Simulation summary

ordered In0.5Sc0.5N (P3m1) by PBEsol => effective mass of electrons 0.20 m_e
GaAl2P3 (I-4m2), +1.6% uniaxial strain along [001] by LDA => effective mass of electrons 0.33 m_e
ordered In0.5Ga0.5N (R-3m) by WC => effective mass of electrons 0.28 m_e
GaAl2PAs2 (Cm) by PBE (remark: doubtful) => effective mass of electrons 0.35 m_e
zinc-blende ZnS (F-43m), +1.5% biaxial strain in the (001) plane by r2SCAN => effective mass of electrons 0.19 m_e; vs experiment: unstrained ZnS (cubic, F-43m): electron mass = 0.34 m_e
cubic BAs (F-43m) by PBE+D4 => effective mass of electrons 0.30 m_e
antifluorite Na2Te, -0.8% biaxial strain in the (001) plane by GLLB-SC => effective mass of electrons 0.27 m_e
HfSiC2 (P3m1), +0.8% biaxial strain in the (0001) plane by PBEsol => effective mass of electrons 0.33 m_e
GaAl2P2As (P3m1), +3% biaxial strain in the (0001) plane, other dimensions held by PBEsol+D3(BJ) => effective mass of electrons 0.13 m_e
ordered Ga0.5Al0.5P (P-4m2) by LDA (remark: doubtful) => effective mass of electrons 0.38 m_e
ScYN2 (P4/nmm) by r2SCAN (remark: doubtful) => effective mass of electrons 0.23 m_e
SrGaSiH (P3m1) by PBEsol (remark: doubtful: the gap is so narrow that the bands may be inverted) => effective mass of electrons 0.29 m_e